transition-state theory on HSE06-D3(BJ)//r²SCAN+rVV10 gives the reaction Sn-O-H* + ZrCl4 → Sn-O-ZrCl3* + HCl (next cycle's ligand exchange; following O-H* + SnCl4 → O-SnCl3* + HCl and then O-SnCl3* + H2O → O-SnCl2(OH)* + HCl and then O-SnCl2(OH)* + H2O → O-SnCl(OH)2* + HCl and then O-SnCl(OH)2* + H2O → O-Sn(OH)3* + HCl; the grafted Sn is bonded to one O and one OH of the surface) on SiO2(101) (α-cristobalite, 4.9 single silanols/nm²) (1.63 nm² supercell) (remark: r2SCAN+rVV10 missed its lab check on barriers; a lower path may exist; the products lie above the transition state; the starting surface has a lower form) a decadic logarithm of the unimolecular rate constant (s⁻¹) for reaction of the adsorbed complex at 100 °C of 0.3, a decadic logarithm of the unimolecular rate constant (s⁻¹) for reaction of the adsorbed complex at 200 °C of 3.0, a decadic logarithm of the unimolecular rate constant (s⁻¹) for reaction of the adsorbed complex at 300 °C of 4.9 and a decadic logarithm of the unimolecular rate constant (s⁻¹) for reaction of the adsorbed complex at 400 °C of 6.2.